Calculated properties

the gas-phase reaction TiCp2Cl2 + H2 → TiCpHCl2 + CpH was studied in CCSD(T)//PBE0-D3(BJ) (remark: not checked against measurements), where its apparent enthalpy barrier of the single step at 298 K, relative to infinitely separated reactants equals 198.0 kJ/mol.

The reaction Si* + F* + CH4(g) → Si(CH3)* + HF(g) at a top Si atom (originally bonded to 3 O and 1 F) on amorphous SiO2 with 4.1 F per nm² (1.45 nm² cell) was studied in ωB97M-V//r²SCAN+rVV10 (remark: not checked against measurements; one patch of a glass that a learned potential made), where its ΔE_rxn for the ligand-uptake step equals 1.40 eV.

thermal atomic layer deposition of TaSi₂ from TaF₅ followed by SiH₃N(CH₃)₂ on the Si-terminated TaSi₂(10-12) surface (doses: 10 Pa for 2 s then 100 Pa for 10 s, with 5 s purges) was studied in a mean-field microkinetic model on rev-vdW-DF2 (worse than guessing on published processes) (remark: this model missed its lab check; some by-products' volatility is assumed; saturation is unsure, as dense layers rebuild the surface; no growth of TaSi2, with solid Si3N4 favoured; that may be false, as this functional puts deposition too far uphill), where its net areal density of Si atoms added per cycle at 100 °C equals 0.00 atoms/nm² and its net areal density of Ta atoms added per cycle at 100 °C equals 0.00 atoms/nm².

Within ωB97M-V/SMD//B3LYP-D4, the aqueous reaction of water with the SnO₂ model cluster Sn(OH)₃-OSn(OH)₃ that breaks the Sn–O bond (extra explicit H2O: 2, medium: pure water, reaction: hydrolysis) (remark: this method missed its lab check; includes the metal's uptake of water; the metal may hold too few waters; forms with a further bridge, which can be much lower, were left out) is found to have a complexation free energy at 25 °C (reactant complex minus separated reactants) of -73.4 kJ/mol and a Gibbs free energy change from the separated reactants to the product complex at 25 °C of -30.9 kJ/mol.

Within a collision-limit estimate on CCSD(T)//PBE0-D3(BJ), the gas-phase reaction ZrCl4(PH3) → ZrCl4 + PH3 (remark: not checked against measurements) is found to have an upper bound on log10(k∞/s⁻¹) at 200 °C of 12.5.

Within LAK on r²SCAN geometries, an O atom (neighbours Ga at 1.86 Å (which has 4 O), Zn at 2.05 Å (4 O), Zn at 2.10 Å (5 O), Ga at 2.14 Å (5 O); 5.52 Å from the defect) at an O vacancy holding one H (charge 0; as H on metal; the missing O was bonded to 2 Ga; nearest metals Ga at 1.8 Å, Ga at 2.5 Å, Zn at 2.7 Å, Ga at 2.8 Å and Zn at 3.0 Å) in a-In–Ga–Zn–O with cation ratio In:Ga:Zn = 1:4:1 (remark: a learned potential made the glass; this form is never the stable one in HSE06) is found to have a local s spin magnetization inside the PAW sphere of 0.007 electrons and an atomic p spin population (PAW sphere) of 0.070 electrons.

A Ga atom (bonded to 4 O; 3.96 Å from the defect) at interstitial H (charge +1; as a hydroxyl; nearest metals In at 2.5 Å, In at 2.7 Å, In at 2.7 Å, In at 2.9 Å and In at 3.0 Å) in amorphous In-Ga mixed oxide with a molar In-to-Ga ratio of 3:1 was studied in r²SCAN (remark: not checked against measurements; a learned potential made the glass; includes a lasting rearrangement of the glass; without the cell's charged background, about 0.2 eV higher per unit of positive charge; with the core hole its sign may differ), where its initial-state gallium 1s core-electron binding energy minus its mean value in the film without defects equals 0.36 eV and its initial-state contribution to the Ga 1s binding energy shift, referenced to the same atom with no defect present equals 0.30 eV.

polar orthorhombic (Pca21) ZrO2 with Sc on 6.25% of the cation sites and Mo on 3.12% of the cation sites (stress-free, one quasi-random Zr29Sc2MoO64 cell, single domain, axis 1 the long one and 3 along the polarization as counted from fluorite) was studied in HSE (remark: not checked against measurements), where its stress-form piezoelectric constant (e33) equals -1.64 C/m², its stress-form piezoelectric constant (e31) equals -2.54 C/m², its stress-form piezoelectric constant (e32) equals -2.01 C/m², its stress-form piezoelectric constant (e15) equals -0.42 C/m² and its stress-form piezoelectric constant (e24) equals 0.50 C/m².